monoclinic BiSbTe₃ in P2/m, no. 10, gallium substitutional on bismuth, ordered alloy, elemental reference states for all atomic chemical potentials
functional: HSE
remark: an unsure finite-size correction; not checked against measurements
energy of defect formation with the Fermi level at the gap centre: 0.14 eV
favoured charge state with the Fermi energy at the middle of the band gap: 0.00 e
E_f(q = 0, EF = E_VBM): 0.14 eV

alpha-NbO₂, phosphorus substitutional on oxygen, 16f Wyckoff site, 3 Nb neighbours at a mean 2.04 Å, elemental reservoirs
functional: r2SCAN with HSE06 band edges
remark: a lower state may be missing; not checked against measurements
energy of defect formation with the Fermi level at the gap centre: 6.12 eV
favoured charge state with the Fermi energy at the middle of the band gap: 1 e

rhombohedral ordered PbZr₀.₅Ti₀.₅O₃ in R3m, no. 160, interstitial manganese, μi = μi(pure element) for every species
functional: rev-vdW-DF2 with HSE06 band edges
remark: a lower state may be missing; not checked against measurements
energy of defect formation with the Fermi level at the gap centre: -0.06 eV
favoured charge state with the Fermi energy at the middle of the band gap: 3 e

inverse spinel Zn₂SnO₄ in P4₁22, no. 91, interstitial fluorine, μi = μi(pure element) for every species
functional: r2SCAN with HSE06 band edges
remark: a lower state may be missing; not checked against measurements
energy of defect formation with the Fermi level at the gap centre: 0.29 eV
favoured charge state with the Fermi energy at the middle of the band gap: -1 e

rhombohedral MoS₂, interstitial silver, μi = μi(pure element) for every species
functional: HSE
remark: a lower state may be missing; not checked against measurements
energy of defect formation with the Fermi level at the gap centre: 1.87 eV
favoured charge state with the Fermi energy at the middle of the band gap: 1 e
E_f(q = +1, EF = E_VBM): 1.22 eV
E_f(q = 0, EF = E_VBM): 2.42 eV

cubic ordered Ga₀.₇₅Al₀.₂₅P in P4̄3m, no. 215, gold substitutional on gallium, ordered alloy, elemental reference states for all atomic chemical potentials
functional: HSE
remark: not checked against measurements
energy of defect formation with the Fermi level at the gap centre: 2.38 eV
favoured charge state with the Fermi energy at the middle of the band gap: -1 e
E_f(q = +1, EF = E_VBM): 2.76 eV
E_f(q = 0, EF = E_VBM): 2.84 eV
E_f(q = -1, EF = E_VBM): 3.52 eV
E_f(q = -2, EF = E_VBM): 4.71 eV

orthorhombic Si₂CN₄ in Aea2, no. 41, platinum substitutional on carbon, μi = μi(pure element) for every species
functional: r2SCAN with HSE06 band edges
remark: not converged with the cell's size; not checked against measurements
energy of defect formation with the Fermi level at the gap centre: 4.68 eV
favoured charge state with the Fermi energy at the middle of the band gap: 0.00 e

cubic ordered In₀.₂₅Al₀.₇₅As in P4̄3m, no. 215, gallium substitutional on aluminum, ordered alloy, elemental reference states for all atomic chemical potentials
functional: rev-vdW-DF2 with HSE06 band edges
remark: not checked against measurements
energy of defect formation with the Fermi level at the gap centre: 0.40 eV
favoured charge state with the Fermi energy at the middle of the band gap: 0.00 e

cubic ordered Mg₀.₇₅Cd₀.₂₅Te in P4̄3m, no. 215, nickel substitutional on magnesium, ordered alloy, elemental reference states for all atomic chemical potentials
functional: r2SCAN+rVV10 with HSE06 band edges
remark: not checked against measurements
energy of defect formation with the Fermi level at the gap centre: 2.58 eV
favoured charge state with the Fermi energy at the middle of the band gap: 0.00 e

cubic ordered Mg₀.₂₅Zn₀.₇₅Se in P4̄3m, no. 215, arsenic substitutional on magnesium, ordered alloy, elemental reference states for all atomic chemical potentials
functional: r2SCAN with HSE06 band edges
remark: not checked against measurements
energy of defect formation with the Fermi level at the gap centre: 4.02 eV
favoured charge state with the Fermi energy at the middle of the band gap: 1 e

cubic ordered Ga₀.₈₇₅Al₀.₁₂₅As in F4̄3m, no. 216, antimony substitutional on arsenic, ordered alloy, 16e Wyckoff site, 4-fold Ga coordination, average bond length 2.46 Å, chemical potentials of the pure elements
functional: r2SCAN with HSE06 band edges
remark: not checked against measurements
energy of defect formation with the Fermi level at the gap centre: 0.67 eV
favoured charge state with the Fermi energy at the middle of the band gap: 0.00 e

monoclinic ordered In₀.₁₂₅Al₀.₈₇₅N in Cm, no. 8, cerium substitutional on indium, ordered alloy, elemental reference states for all atomic chemical potentials
functional: rev-vdW-DF2 with HSE06 band edges
remark: not checked against measurements
energy of defect formation with the Fermi level at the gap centre: -0.94 eV
favoured charge state with the Fermi energy at the middle of the band gap: 1 e

tetragonal ordered Mg₀.₅Zn₀.₅Se in P4̄m2, no. 115, vanadium substitutional on magnesium, ordered alloy, elemental reference states for all atomic chemical potentials
functional: r2SCAN+rVV10 with HSE06 band edges
remark: not checked against measurements
energy of defect formation with the Fermi level at the gap centre: 1.64 eV
favoured charge state with the Fermi energy at the middle of the band gap: 1 e

tetragonal PbTiO₃ in P4mm, no. 99, iridium substitutional on lead, μi = μi(pure element) for every species
functional: r2SCAN with HSE06 band edges
remark: not checked against measurements
energy of defect formation with the Fermi level at the gap centre: 3.55 eV
favoured charge state with the Fermi energy at the middle of the band gap: -1 e

trigonal YOF, beryllium substitutional on yttrium, μi = μi(pure element) for every species
functional: rev-vdW-DF2 with HSE06 band edges
remark: not checked against measurements
energy of defect formation with the Fermi level at the gap centre: 4.97 eV
favoured charge state with the Fermi energy at the middle of the band gap: -1 e

orthorhombic PbZrO₃, ruthenium substitutional on zirconium, μi = μi(pure element) for every species
functional: HSE
remark: a hybrid suits this metal reservoir poorly; not checked against measurements
energy of defect formation with the Fermi level at the gap centre: 7.94 eV
favoured charge state with the Fermi energy at the middle of the band gap: 0.00 e
E_f(q = +3, EF = E_VBM): 6.20 eV
E_f(q = +2, EF = E_VBM): 6.25 eV
E_f(q = +1, EF = E_VBM): 6.53 eV
E_f(q = 0, EF = E_VBM): 7.94 eV

monoclinic Al₇BN₈ in Cm, no. 8, gold substitutional on boron, ordered alloy, elemental reference states for all atomic chemical potentials
functional: rev-vdW-DF2 with HSE06 band edges
remark: not converged with the cell's size; not checked against measurements
energy of defect formation with the Fermi level at the gap centre: 4.31 eV
favoured charge state with the Fermi energy at the middle of the band gap: -2 e

orthorhombic Sb₂Se₃ in Pnma, no. 62, beryllium substitutional on antimony, Wyckoff 4c, CN = 6 (Se), d_avg = 2.95 Å, μi = μi(elemental phase)
functional: HSE
remark: not checked against measurements
energy of defect formation with the Fermi level at the gap centre: -0.33 eV
favoured charge state with the Fermi energy at the middle of the band gap: -1 e
E_f(q = +1, EF = E_VBM): -0.77 eV
E_f(q = -1, EF = E_VBM): 0.39 eV

rhombohedral BaTiO3 in R3m, Zn on Ba's site, with the pure elements as reservoirs
functional: HSE
remark: not checked against measurements
energy of defect formation with the Fermi level at the gap centre: 5.14 eV
favoured charge state with the Fermi energy at the middle of the band gap: 0.00 e
E_f(q = +4, EF = E_VBM): 2.12 eV
E_f(q = +3, EF = E_VBM): 2.50 eV
E_f(q = +2, EF = E_VBM): 3.16 eV
E_f(q = 0, EF = E_VBM): 5.14 eV

cubic InP in F4̄3m, no. 216, cerium substitutional on indium, μi = μi(pure element) for every species
functional: HSE
remark: a hybrid suits this metal reservoir poorly; not checked against measurements
energy of defect formation with the Fermi level at the gap centre: -1.64 eV
favoured charge state with the Fermi energy at the middle of the band gap: 0.00 e
E_f(q = 0, EF = E_VBM): -1.64 eV

zinc blende ZnSe, interstitial platinum, μi = μi(pure element) for every species
functional: HSE
remark: a lower state may be missing; a hybrid suits this metal reservoir poorly; not checked against measurements
energy of defect formation with the Fermi level at the gap centre: 2.03 eV
favoured charge state with the Fermi energy at the middle of the band gap: 0.00 e
E_f(q = +2, EF = E_VBM): 1.07 eV
E_f(q = +1, EF = E_VBM): 1.47 eV
E_f(q = 0, EF = E_VBM): 2.03 eV

cubic ordered ZnSe₀.₂₅S₀.₇₅ in P4̄3m, no. 215, iridium substitutional on zinc, ordered alloy, elemental reference states for all atomic chemical potentials
functional: r2SCAN with HSE06 band edges
remark: not checked against measurements
energy of defect formation with the Fermi level at the gap centre: 3.62 eV
favoured charge state with the Fermi energy at the middle of the band gap: 0.00 e

triclinic ordered GeSe₀.₇₅S₀.₂₅ in P1̄, no. 2, antimony substitutional on germanium, ordered alloy phase, 2i site with 1 S and 2 Se in the first coordination shell, ⟨d⟩ = 2.53 Å, atoms exchanged with pure-element reservoirs
functional: HSE
remark: not checked against measurements
energy of defect formation with the Fermi level at the gap centre: 0.48 eV
favoured charge state with the Fermi energy at the middle of the band gap: 1 e
E_f(q = +1, EF = E_VBM): -0.25 eV
E_f(q = -1, EF = E_VBM): 2.05 eV

trigonal LiNbO₃, iron substitutional on lithium, μi = μi(pure element) for every species
functional: rev-vdW-DF2 with HSE06 band edges
remark: not checked against measurements
energy of defect formation with the Fermi level at the gap centre: 1.40 eV
favoured charge state with the Fermi energy at the middle of the band gap: 2 e

triclinic ordered GeSe₀.₂₅S₀.₇₅ in P1̄, no. 2, nitrogen substitutional on selenium, ordered alloy, elemental reference states for all atomic chemical potentials
functional: rev-vdW-DF2 with HSE06 band edges
remark: not checked against measurements
energy of defect formation with the Fermi level at the gap centre: 1.27 eV
favoured charge state with the Fermi energy at the middle of the band gap: -1 e

orthorhombic ordered Mg₀.₅Zn₀.₅O in Pmc2₁, no. 26, indium substitutional on magnesium, ordered alloy, elemental reference states for all atomic chemical potentials
functional: rev-vdW-DF2 with HSE06 band edges
remark: not checked against measurements
energy of defect formation with the Fermi level at the gap centre: 2.27 eV
favoured charge state with the Fermi energy at the middle of the band gap: 1 e

ordered Hf₀.₅Zr₀.₅O₂ in P2₁, no. 4, scandium substitutional on zirconium, ordered alloy, elemental reference states for all atomic chemical potentials
functional: HSE
remark: a hybrid suits this metal reservoir poorly; not checked against measurements
energy of defect formation with the Fermi level at the gap centre: 0.64 eV
favoured charge state with the Fermi energy at the middle of the band gap: -1 e
E_f(q = +1, EF = E_VBM): 1.43 eV
E_f(q = -1, EF = E_VBM): 3.51 eV

cubic ordered Ga₀.₂₅Al₀.₇₅P in P4̄3m, no. 215, rhodium substitutional on gallium, ordered alloy, elemental reference states for all atomic chemical potentials
functional: rev-vdW-DF2 with HSE06 band edges
remark: not checked against measurements
energy of defect formation with the Fermi level at the gap centre: 2.12 eV
favoured charge state with the Fermi energy at the middle of the band gap: 0.00 e

luzonite Ga₀.₇₅Al₀.₂₅As in P4̄3m, no. 215, tungsten substitutional on aluminum, ordered alloy, elemental reference states for all atomic chemical potentials
functional: rev-vdW-DF2 with HSE06 band edges
remark: not checked against measurements
energy of defect formation with the Fermi level at the gap centre: 3.92 eV
favoured charge state with the Fermi energy at the middle of the band gap: 1 e

rhombohedral LaAlO3 in R-3c, Rh on Al's site, with the pure elements as reservoirs
functional: HSE
remark: a hybrid suits this metal reservoir poorly; not checked against measurements
energy of defect formation with the Fermi level at the gap centre: 6.00 eV
favoured charge state with the Fermi energy at the middle of the band gap: 0.00 e
E_f(q = +2, EF = E_VBM): 3.85 eV
E_f(q = +1, EF = E_VBM): 4.54 eV
E_f(q = 0, EF = E_VBM): 6.00 eV
E_f(q = -1, EF = E_VBM): 10.48 eV

MgZn7Se8 in F-43m, Pd on Zn's site, an ordered alloy, on the 4b site with 4 Se neighbours at a mean 2.47 Å, with the pure elements as reservoirs
functional: r2SCAN with HSE06 band edges
remark: not checked against measurements
energy of defect formation with the Fermi level at the gap centre: 2.52 eV
favoured charge state with the Fermi energy at the middle of the band gap: 0.00 e

2H-MoSe₂, barium substitutional on molybdenum, μi = μi(pure element) for every species
functional: r2SCAN+rVV10 with HSE06 band edges
remark: not checked against measurements
energy of defect formation with the Fermi level at the gap centre: 4.71 eV
favoured charge state with the Fermi energy at the middle of the band gap: -1 e